First-principles data

Compound, Space group, Case, Method, Remark, Result
C₃Ta₂Zr, "P3̄m1, no. 164", -, LDA, -, density of states within about 0.2 eV of the Fermi level 0.293 states/eV per atom
kagome FeGe, -, "(101̄0)-oriented surface, 15.8 Å film", PBE, -, density of states within about 0.2 eV of the Fermi level 0.786 states/eV per atom; spin polarisation near the Fermi level -36.92 %; largest spin moment on one atom 1.865 μB
CuIn₂IrSn₂, "R3̄m, no. 166", "(112̄0)-oriented surface, 4.5 Å film", PBE, doubtful, density of states within about 0.2 eV of the Fermi level 0.366 states/eV per atom
Ni2Cu5, C2/m, "(100) surface, 8.2 Å film", r2SCAN+rVV10, -, density of states within about 0.2 eV of the Fermi level 0.641 states/eV per atom
Ni2In3, P-3m1, -, r2SCAN, -, density of states within about 0.2 eV of the Fermi level 0.299 states/eV per atom
rock-salt TaC, Fm-3m, "(110) surface, 7.9 Å film", LDA, -, density of states within about 0.2 eV of the Fermi level 0.490 states/eV per atom
TaSn2S5Se, Cm, -, r2SCAN+rVV10, -, density of states within about 0.2 eV of the Fermi level 0.204 states/eV per atom
HfZrH4, C2/m, "(010) surface, 5.3 Å film", PBE, -, density of states within about 0.2 eV of the Fermi level 0.334 states/eV per atom